DFT results

Formula, Space group, System, Method, Largest lasting moment of a d shell in the paramagnet [μB], Largest instantaneous moment of a d shell [μB]
Ti2CoAl3, P63/mmc, "Ru substituting for Co, 16.7% Ru", PBEsol+DMFT, 0.398, 1.667
CrTi2ZrN4, "P4/mmm, no. 123", "neutral N monovacancy (VN) (next to 4 Ti and 2 Zr), 32-atom cell", PBEsol+DMFT, 3.026, 3.317